harmonic transition-state theory on r2SCAN+rVV10//rev-vdW-DF2 predicts that the reaction Si3H8(a) + Cl(a) → SiH3SiH2SiH2(a) + HCl(a) on Si-terminated (112) tetragonal WSi2 precovered to 8.0 Cl per nm² (simulation cell of 1.24 nm² in the surface plane) (remark: the same calculation in rev-vdW-DF2 missed its lab check on clean surfaces' barriers; the surface itself rearranges; the layer rearranges into a lower form than its reference; the layer has a lower arrangement that the search missed; the barrier may be too high, as the path starts above the reactants' lowest state; the layer rearranges into a higher form than its reference, and a lower one may exist; may include a further rebuilding of the surface) has a log₁₀(k1/s⁻¹), forward step, per site with θ = 1 for each adsorbed reactant, T = 200 °C of -8.6, a log₁₀(k1/s⁻¹), forward step, per site with θ = 1 for each adsorbed reactant, T = 300 °C of -5.0, a log₁₀(k1/s⁻¹), forward step, per site with θ = 1 for each adsorbed reactant, T = 400 °C of -2.5 and a log10 of the backward rate constant in site⁻¹ s⁻¹ at 300 °C and unit coverages of 3.9.